Computed values

- orthorhombic Cr₂Ni₃AuPd₂ (Fmmm, no. 69): DFT (r2SCAN) net magnetic moment 0.69 μB per atom
- orthorhombic Fe₈SbAs₂P (Imm2, no. 44): SCAN+rVV10 net magnetic moment 1.78 μB per atom
- trigonal Li₃CeBi₂ (P3̄m1, no. 164), (101̄0) plane strained biaxially by -1.5%: HISS net magnetic moment 0.17 μB per atom
- L12 Pt₃Ni, applied [110]–[001] shear of +2.25%: r2SCAN+SOC net magnetic moment 0.40 μB per atom